formula  system  theory  remark  result
otherwise H-covered Si(001)-2×1 with rebonded SB steps  reaction Si3H8(g) → SiH(SiH3)2* + H* (dissociative adsorption) at two neighbouring rebonded atoms at a step's foot (bare Si and bare Si), 4.73 nm² cell  RPBE//r2SCAN+rVV10  not checked against measurements  E_ads of the unreacted molecule (negative = bound) 0.22 eV; energy of the product relative to the separated reactants -1.97 eV
α-cristobalite SiO2(101) slab terminated by 4.9 single Si–OH groups per nm² of surface  etch step (*O)2SiF2 + CH3F(g) → (*O)SiF3 + *OCH3 (CH3F breaking the Si-O back bond; once the site has reacted with 1 HF), 1.63 nm² cell  rev-vdW-DF2//r2SCAN+rVV10  not checked against measurements  adsorption energy ΔE_ads of the unreacted species (more negative = more strongly bound) -0.43 eV; E(product) − E(separated reactants) -0.25 eV